Simulation summary

rev-vdW-DF2 run on orthorhombic Zr4N4At3I (Fmm2) finished: energy relative to the composition-weighted average of ZrNAt and ZrNI in their Pmmn forms = -0.041 meV/atom